[r2SCAN] Nb4InTe4Se4 (F-43m), (001)-oriented surface, 5.5 Å film: work function = 4.90 eV
[optB88-vdW] La6P5S (C2/m), (010) surface, 6.3 Å film: work function = 3.03 eV
[optPBE-vdW] Nb2Te3 (P2_1/m), (010)-oriented surface, 7.2 Å film: work function = 5.02 eV
[optB88-vdW] MgScGa (P6_3/mmc), (10-10)-oriented surface, 8.2 Å film: work function = 3.91 eV
[r2SCAN] VCr8 (I4/mmm), (100)-oriented surface, 8.5 Å film (remark: doubtful: a missing or small moment may come from starting with too little spin, or none): work function = 4.32 eV
[rMS-RPBEl] Rb2LiAs (Cmcm), (010) surface, 12.3 Å film (remark: doubtful): work function = 2.35 eV
[mBEEF] RhO2 (Pa-3), (110) surface, 3.4 Å film: work function = 5.76 eV
[HISS] YAg2Al (Fm-3m), (110)-oriented surface, 4.8 Å film: work function = 3.43 eV
[vdW-DF3-opt1] Sc2PdCu2, film, in (110) orientation,, about 12 Å thick (on the ordered crystal's own axes), with Au for the outermost Cu: work function = 4.13 eV
[PBEsol] Hf4ZrS4Se6, Sb substituting for Se (site 4 of 6) in a sheet, 8.33% Sb (remark: doubtful): work function = 5.35 eV
[HSE06] Pd2Au2Bi (P4/mbm), (100)-oriented surface, 7.2 Å film (remark: doubtful: the cells may differ in a second way, such as a distortion that only some of them made, so their differences needn't come from the stated change): work function = 4.17 eV
[HSE06] Y3CoAl3Sn2 (P-62m), (10-10) surface, 18.6 Å film: work function = 3.60 eV